DFT results

[DFT-PBE] Li2Ta2O3Te3 (space group R3, rhombohedral) (remark: doubtful: it includes the strain energy of another functional's geometry): formation energy = -1.20 eV/atom
[DFT-PBE] YTaO4 (space group P-4m2, tetragonal) (remark: without LO-TO splitting): highest zone-center phonon = 641 cm-1 [experiment: YTaO4 (M fergusonite (monoclinic)): highest zone-centre phonon 825 cm⁻¹ (Raman-active modes only, Raman spectroscopy)]